| Crystal | Space group | System | Functional | Remark | Result |
|---|---|---|---|---|---|
| amorphous MgSiO3 network | - | one Ar atom, at one cell's bottleneck, in a ring of 3 Mg, 3 Si and 6 O atoms, centred 2.03 Å from the nearest atom of the undisturbed glass, closest contact Ar to O 2.45 Å, at the transition state | r2SCAN+rVV10 | a learned potential made the glass; bonds of the glass change; one of the path's saddles is unconfirmed, so the barrier may be too low; a lower path may be missing | Ar Bader charge -0.05 e; maximum displacement magnitude among the glass matrix atoms 1.05 Å; strain energy of the glass network 1.55 eV |
| the reaction cyclo[C(O)CCHCHCHCH]* → cyclo[C(O)CCCHCHCH]* + H* on Ir(100) | - | - | r2SCAN+rVV10//rev-vdW-DF2 | not checked against measurements | Δ_rE for separately adsorbed species -0.07 eV |
| amorphous oxide of In and Zn in the atomic ratio 1:2 | - | O atom (bonded to 3 In and 1 Zn; 3.20 Å from the defect) at an O vacancy with one H 2.5 Å away (charge -1; as H on metal; the missing O was bonded to 1 In and 3 Zn; the metals nearest to the vacant site are In at 1.6 Å, Zn at 1.8 Å, Zn at 1.8 Å, Zn at 2.1 Å and In at 3.4 Å) | r²SCAN | such values missed their lab check; a learned potential made the glass; it may ionize in a larger cell; metals trap two of the electrons, and in HSE06 such forms are almost never as stable as charge +1 | electric quadrupole coupling constant C_Q of the O-17 nucleus 2.91 MHz; EFG tensor asymmetry 0.56 |
| Zn4SeS3 | P-43m | Sn on S's site, an ordered alloy | HSE06 | a further charge may be stable | highest stable charge state 4 e |
| Ru(0001), with a quarter layer of O in hcp hollows (2×2) | - | intact adsorbed CF, coverage 0.99 per nm² | r2SCAN on r2SCAN+rVV10 geometries | at best metastable, as a reacted form is lower | Φ_(surface+adsorbate) 5.41 eV |
| clean (010) surface of β-Ga2O3 | - | C atom (in CH3; bonded to 3 H, and to Ga of the surface) of reacted AlMe2(OiPr) (split into C4H10AlO (on Ga and O) and CH3 (on Ga)), adsorbate coverage of 0.73 per nm² | r2SCAN ΔSCF on r2SCAN+rVV10 geometries | its lab check passed, but had no case like this; the surface is metastable, as it has a lower form; other products may be lower | C 1s binding energy (referenced to the vacuum level of the adsorbate-free surface, calibrated to one measured line) 289.53 eV |
| In-Ga-Zn oxide (amorphous, 1:1:2 metal atomic ratio) | - | In atom (bonded to 6 O at 2.11 to 2.32 Å), quenched, defect-free, sample ID 7 | r2SCAN with semicore states | such values missed their lab check, which had only other elements; a learned potential made the glass | ¹¹⁵In quadrupole coupling C_Q (eQV_zz/h) 208 MHz |
| zinc-blende SiGe | F-43m, #216 | vanadium at an interstitial site, an ordered alloy, charge 0, spin 1/2, about C3v symmetry, nucleus: Si with 4 Ge at 2.40 Å, 8.21 Å from the atom with the most spin, mean of 6 alike | HSE06 | the ground state is unsure; the isotropic part lacks core polarization | isotropic hyperfine constant a(²⁹Si) 6.53 MHz; ²⁹Si anisotropic hyperfine parameter b (with A∥ = a + 2b) 0.17 MHz |
| amorphous oxide of In and Ga in the atomic ratio 1:5 | - | O atom (bonded to 1 In and 2 Ga; to 2 In and 2 Ga without the defect; 3.73 Å from the defect) at an O vacancy holding one H (charge -1; as H on metal; the missing O was bonded to 1 In and 2 Ga; nearest metals In at 1.9 Å, Ga at 2.0 Å, Ga at 2.8 Å, Ga at 3.5 Å and Ga at 3.6 Å) | r²SCAN | such values missed their lab check; a learned potential made the glass; it may ionize in a larger cell; metals trap two of the electrons, and in HSE06 such forms are almost never as stable as charge +1; the sign means little, as η is near 1 | electric quadrupole coupling constant C_Q of the O-17 nucleus 3.83 MHz; EFG tensor asymmetry 0.94 |
| Rh(hfac)(CO)2 adsorbed on Rh(111) precovered with 2.5 I per nm² | - | 1.57 nm² cell, hfac: hexafluoroacetylacetonate | optB88-vdW//rev-vdW-DF2 | the same calculation in rev-vdW-DF2 missed its lab check on clean surfaces | adsorption energy E_ads (negative = bound) -3.36 eV; change in E_ads with respect to the pristine surface (positive = less strongly bound) 0.05 eV |
| gaseous NbCl4(NHMe) | - | name: tetrachloro(methylamido)niobium | CCSD(T)//ωB97X-D3(BJ) | not checked against measurements; the ion is at best metastable | AIE 8.91 eV |
| HfSiO4 | I41/amd | P on Si's site next to Ti on Hf's site, charge 0, spin 1/2, about C2v symmetry, nucleus: O with 1 Si at 1.63 Å, 1 Ti at 2.10 Å and 1 Hf at 2.25 Å, 2.1 Å from the atom with the most spin, mean of 2 alike | DD-PBE0 on HSE06 geometries | - | isotropic part of the ¹⁷O hyperfine tensor 4.82 MHz; ¹⁷O anisotropic HFCC A_aniso (A∥ = A_iso + 2A_aniso) -0.18 MHz; ¹⁷O NQCC -3.23 MHz; site spin magnetisation (Voronoi-cell integration) -0.002 electrons |
| 3-atom Fe cluster on bare NiSi(010), in the setting Pnma, whose b is the shortest axis | - | energetically lowest form found, including reactive binding to the surface | r2SCAN+rVV10 | this method missed its lab check; may include a change of the surface itself; it reacts with the surface, and a lower structure may well be missing; the thin slab distorts; the surface is metastable, as it has a lower form | island binding energy per atom with respect to well-separated adatoms (> 0 if bound) 0.17 eV; formation energy per metal atom (reference: bulk metal) -0.02 eV; per-atom atomization energy of the supported cluster, to free atoms and the bare surface 4.90 eV |
| 4H-silicon carbide | P63mc, #186 | Ga–P defect pair (Ga_Si–P_C), 4H polytype, charge 0, on the C site with 4 Si at 1.89 Å and the Si site with 4 C at 1.89 to 1.90 Å, atom: Ga with 3 C at 1.96 to 1.97 Å and 1 P at 2.20 Å, part of the defect | r²SCAN | - | ground-state q_Bader(Ga) 1.15 e |
| IGZO | P2/m, #10 | W–vacancy defect pair (W_In–V_Ga), Ga and Zn ordered in rows, charge -1, spin 1/2, on the In site with 6 O at a mean 2.19 Å, about C1 symmetry, nucleus: Zn with 4 O at 1.96 to 2.01 Å, 3.62 Å from the atom with the most spin | HSE06 | sensitive to the k-mesh; the isotropic part lacks core polarization | ⁶⁷Zn isotropic hyperfine interaction A_iso 5.13 MHz; axial component (A∥ − A_iso)/2 of the ⁶⁷Zn hyperfine tensor 0.28 MHz |
| clean rutile-type GeO2(110) | - | etch step *GeF + HF(g) → *GeF-F + H (on 1 O) (HF splitting its H-F bond; once the site has reacted with 1 HF), simulation box with 1.07 nm² in-plane area | HSE06-D3(BJ)//r2SCAN+rVV10 | not checked against measurements; a higher saddle may lie on the way; other bonds change too; sensitive to the slab's thickness | activation energy from the adsorbed state 1.37 eV; relative TS energy (separated reactants = 0) 0.58 eV; activation energy of the reverse reaction 0.19 eV |
| amorphous La2Si2O7 | - | reaction La-O + HCl → La-Cl + H-O of one molecule with one La-O bond, at one 2.16 Å bond picked for a low product, with the attacked La bonded to 6 O, and the leaving O to 3 La at angles of 127° and 138° to the bond | PBE0-D3(BJ) on r2SCAN+rVV10 geometries | a learned potential made the glass; the molecule falls apart with no barrier; the attacked bond doesn't fully break | computed E_g(Γ) of the product cell 6.73 eV |
| thermal ALD of MoSi2 on Mo/Si-terminated tetragonal MoSi2(110) from Mo(N(CH3)2)4, then Si2Cl6, then H2 | - | doses: 10 Pa for 2 s then 100 Pa for 10 s then 100 Pa for 10 s, with 5 s purges | a mean-field microkinetic model on rev-vdW-DF2 (worse than guessing on published processes) | this model missed its lab check; growth from the precursor alone may be false; the model has no sink for the precursor's carbon, so any that stays limits growth; some by-products' volatility is assumed; unlimited, CVD-like growth from an endless supply of gas, with solid C favoured; the amount may depend on the film's assumed reach; the precursor alone deposits more if its residues can form a compound | net Mo deposition per ALD cycle at 400 °C 100 atoms/nm²; net Si deposition per ALD cycle at 400 °C 200 atoms/nm² |
| In-Ga-Zn oxide (amorphous, 5:1:6 metal atomic ratio) | - | O atom (bonded to 1 In and 3 Zn; 2.79 Å from the defect) at interstitial H (charge -1; as H on metal; nearest metals Zn at 1.6 Å, Zn at 1.7 Å, In at 3.1 Å, In at 3.4 Å and Zn at 3.4 Å) | HSE06 on r2SCAN geometries | such values missed their lab check; a learned potential made the glass; usually not the lowest form at this charge; includes a lasting rearrangement of the glass | electric quadrupole coupling constant C_Q of the O-17 nucleus 4.13 MHz |
| a single Pt adatom on Cu(100) under 3% of biaxial compression | - | - | RPBE | not checked against measurements | surface migration energy by the hopping mechanism, easiest direction 0.820 eV; surface exchange barrier 0.851 eV |
| hydroxylated bixbyite In2O3(111) with 3.4×10¹⁴ cm⁻² bridging OH groups | - | reaction O-ZnMe* + H2O → O-Zn(OH)* + CH4 (co-reactant's ligand exchange; following O-H* + ZnMe2 → O-ZnMe* + CH4; the grafted Zn is bonded to one O and one OH of the surface), slab model with a 1.78 nm² lateral cell | transition-state theory on RPBE//r2SCAN+rVV10 | r2SCAN+rVV10 missed its lab check on barriers | decadic logarithm of the rate per available site in 1/s, from the gas phase over the barrier, at 1 Torr and 200 °C -10.8; decadic logarithm of the rate per available site in 1/s, from the gas phase over the barrier, at 1 Torr and 300 °C -8.6; decadic logarithm of the rate per available site in 1/s, from the gas phase over the barrier, at 1 Torr and 400 °C -7.1; log10(k/s⁻¹) from the adsorbed state at 100 °C -8.1; log10(k/s⁻¹) from the adsorbed state at 200 °C -3.8; log10(k/s⁻¹) from the adsorbed state at 300 °C -0.9 |
| Al(dmap)(CH3)2 adsorbed on Al/Cu-terminated η2-CuAl(001) (axes b < c < a) | - | dmap: 1-dimethylamino-2-propoxide | detailed balance with unit sticking on r2SCAN+rVV10//rev-vdW-DF2 | the same calculation in rev-vdW-DF2 missed its lab check on binding energies | log10 k_des (s⁻¹) at 200 °C -2.8; log10 k_des (s⁻¹) at 300 °C 1.1; log10 k_des (s⁻¹) at 400 °C 3.8 |
| interstitial N near the interface of amorphous Al2O3 on amorphous InGaZn4O7 | - | 1.7 Å into the amorphous InGaZn4O7 from interface 1, bonded to 1 Al + 2 O at charge +3, bonded to 1 O + 3 Zn at charge -1, Fermi level at the VBM of amorphous InGaZn4O7, against N2 molecules | r²SCAN | one site in one model; its depth differs with its charge; not checked against measurements | ΔE_f, charge state +1 2.65 eV |
| (101) surface of α-cristobalite SiO2 with 4.9 Q³ silanols/nm² | - | band of the Hf-O stretch of O bonded to Al and Hf (mixed with the Al-O stretch of O bonded to Al and Hf; one mode per cell) at the reacting site after the step Al-O-H* + HfCl4 → Al-O-HfCl3* + HCl (earlier: AlMe3 monomer binds at O-H and loses Me as CH4, then H2O replaces the grafted group's Me with OH, releasing CH4 (twice)), computational cell 1.6 nm² in area | PBEsol | the product may have lower forms | mean internuclear distance r of the bonds taking part in the stretch 1.874 Å |
| bare Mo(110) surface | - | band of the symmetric C-H stretch of CH3 bonded to C (2 modes per cell) at the reacting site after the step SiH3(NiPr2) → SiH3* + NiPr2*, computational cell 1.1 nm² in area | rev-vdW-DF2 | the product may have lower forms | mean internuclear distance r of the bonds taking part in the stretch 1.102 Å |
| amorphous In-Ga oxide (In:Ga = 2:1) | - | O atom (bonded to 3 In and 1 Ga; 3.02 Å from the defect) at interstitial H (charge -1; as a hydroxyl; nearest metals In at 2.4 Å, In at 2.5 Å, In at 2.5 Å, In at 2.9 Å and Ga at 3.2 Å) | r²SCAN | such values missed their lab check; a learned potential made the glass; it may ionize in a larger cell; metals trap two of the electrons, and in HSE06 such forms are almost never as stable as charge +1; includes a lasting rearrangement of the glass | electric quadrupole coupling constant C_Q of the O-17 nucleus -2.46 MHz; EFG tensor asymmetry 0.23 |
| an extra S atom in amorphous Ti37Al27C36 | - | mean over cells, without zero-point energy | RPBE on rescaled r2SCAN geometries | not checked against measurements; a site's energy may be too low, if the glass itself settled; a cell of the glass isn't fully settled; a most stable site has a host atom moved to another place, and a lower one may have been missed; the glass itself settled at a site, which makes this unsure; a learned potential made the glass | solution energy per atom at the energetically most favourable site, relative to spin-triplet S2(g) -1.71 eV |
| monoclinic zirconia | - | substitutional Mn impurity at the Zr site, N↑ − N↓ equivalent to 1 μB at q = +2 and 2 μB at q = +1 | r²SCAN | the spin is unsure; may be a broken-symmetry spin state; one charge would lose its carrier to a band; such energies were too low in their lab check | E_em^vert (e⁻ capture, initial q = +2) 3.66 eV |
| OH-covered (0001) face of α-Al2O3 bearing 15.3 bridging OH groups per square nanometre | - | ordered monolayer of the aminosilane C10H12F5NSi (O-H* + R-SiMe2(NMe2) → O-SiMe2R* + HNMe2, R = pentafluorophenyl), 3.41 molecules/nm², 2 per cell | rev-vdW-DF2 | this kind of calculation missed its lab check; such tilts were far too large; includes a rearrangement of the surface | mean polar angle of the tail axes w.r.t. the surface normal 24 ° |
| first transition state for Si–O bond cleavage in Si(OH)2F-OSi(OH)3 (SiO2 cluster model) by H3PO4 in water | - | 6 further explicit waters, etchant at 1 mol/L, associative path; at this point: Si-O forms | B3LYP-D4/C-PCM | - | silicon–oxygen separation along the bond to the leaving group 1.611 Å; magnitude of the unstable-mode frequency 154 cm-1; length of the forming Si–O bond 2.290 Å; angle between the forming bond and the leaving-group bond 84 ° |
| adsorbed CH2CHC on Si-terminated Mo5Si3(110) | - | - | rev-vdW-DF2 | - | shortest C–Si bond length between adsorbate and surface 1.92 Å; shortest C–Mo bond length between adsorbate and surface 2.10 Å; length of the longest C-C bond within the adsorbed species 1.52 Å; r(C–H) within the adsorbate 1.10 Å |
| dangling bond of N3≡Ga• type near the SiO2 interface with both polar faces of Al0.25Ga0.75N | - | 0.6 Å into the Al0.25Ga0.75N from interface 1, the metal face, (0001), of Al0.25Ga0.75N against SiO2, total charge 0, reaction: among the atoms of Ga• + H2S, a step that breaks Ga-O and S-H and forms Al-S, Ga-O and O-H | r2SCAN+rVV10 + transition-state theory with a kT/h prefactor | one path at one site in one model; a more direct path may be much lower; not checked against measurements | log10 of the forward rate constant (s⁻¹) from the ZPE-corrected barrier at 125 °C 1.3; log10 of the forward rate constant (s⁻¹) from the ZPE-corrected barrier at 400 °C 6.3; log10 k_r (s⁻¹, ZPE-corrected, T = 125 °C) 0.1; log10 k_r (s⁻¹, ZPE-corrected, T = 400 °C) 5.6 |